DFT results

PBEsol ΔSCF on r2SCAN geometries gives the V_O–Mg_Hf pair in m-HfO2 (charge 0, on the O site with 3 Hf at 2.04 to 2.14 Å, atom: Hf with 6 O at 2.02 to 2.15 Å, 2.3 Å from the defect) (remark: such values missed their lab check, which had only other elements; the frozen core may make Hf's shifts 10 to 20% too large) a core-level Hf 4f binding-energy shift (relative to the perfect crystal) of 0.24 eV. r2SCAN ΔSCF on HSE06 geometries gives a Hf atom (bonded to 6 O at 1.94 to 2.27 Å; 3.5 Å from the defect's centre; 1.2 Å into the amorphous HfO2 from the interface) at interstitial H (charge +1; 4.6 Å into the amorphous HfO2 from the interface) in a stack of a-HfO2/a-SiO2 stack (remark: atoms' shifts narrowly missed their lab check; one small model of the interface; the frozen core made Hf's shifts 21% too large in test molecules) a core-level Hf 4f binding-energy shift (relative to the same atom without the defect) of 0.27 eV.